{"formula": "Na2AgAs", "sg": "Cmcm", "case": "gap: HSE06, wavelength: 589, thickness: 500", "xc": "an independent-particle absorption spectrum (r2SCAN+rVV10, shifted to HSE06's gap)", "calculated absorption onset relative to the band gap [eV]": 0.29, "polarization-dependent absorption edge shift [eV]": 0.64, "linear absorption coefficient at a wavelength of 589 nm [per μm]": 24.61, "theoretical maximum solar cell efficiency for a film 500 nm thick [%]": 27.6, "n at 589 nm": 3.51, "birefringence (λ = 589 nm)": 1.205}
{"formula": "ZnSc2Se4", "sg": "Pnma", "case": "gap: G0W0, wavelength: 589, thickness: 500", "xc": "an independent-particle absorption spectrum (r2SCAN, shifted to G0W0's gap)", "calculated absorption onset relative to the band gap [eV]": 0.43, "n at 589 nm": 2.85, "birefringence (λ = 589 nm)": 0.008}
{"formula": "KNaB10C2", "sg": "I4mm", "case": "gap: G0W0, wavelength: 1550, thickness: 500", "xc": "an independent-particle absorption spectrum (r2SCAN, shifted to G0W0's gap)", "calculated absorption onset relative to the band gap [eV]": 1.82, "n at 1550 nm": 2.36, "birefringence (λ = 1550 nm)": 0.065}
{"formula": "KAuCl3", "sg": "I4/m", "xc": "an independent-particle absorption spectrum (r2SCAN+rVV10, shifted to HSE06's gap)", "calculated absorption onset relative to the band gap [eV]": 0.07}